crystal, system, theory, remark, highest harmonic vibrational wavenumber of the guest in the rigid glass [cm-1], 2nd highest harmonic normal-mode frequency of the gas species with the glass network fixed [cm-1]
compacted amorphous SiO2, "one Ar atom, saddle point at a single cell's diffusion bottleneck, in an Si10O10 ring, centered 1.99 Å from the closest atom of the guest-free glass, closest contact d(Ar–O) = 2.53 Å", r2SCAN+rVV10, the glass is a bond-switching model, 300, 170